Computed values

Calculations on NbNiRuRh [Pmmm, no. 47] with r2SCAN meta-GGA yield a Nb 4d partial density of states at the Fermi level per eV per Nb atom of 0.30, a Ni 3d partial density of states at the Fermi level per eV per Ni atom of 0.71, a Ru 4d partial density of states at the Fermi level per eV per Ru atom of 0.99 and a Rh 4d partial density of states at the Fermi level per eV per Rh atom of 0.80.
Calculations on Ca2Ti2O5Se2 [C2/m] with HSE06 hybrid DFT yield a calculated minimum direct band gap of 1.52 eV and a calculated energy gap including spin-orbit interaction of 0.91 eV.
Calculations on Cs2PbHg2Te4 [C2/m, no. 12] with r2SCAN+rVV10 yield an effective hole mass parallel to b of 0.48 m_e, a hole effective mass m_h* at 3° from [001] of 1.1 m_e and an effective mass of holes at 3° to the bc-plane normal of 9.6 m_e.
Calculations on AuSnTe [P3m1, no. 156] with r2SCAN+rVV10 yield a formation energy of -0.17 eV atom⁻¹.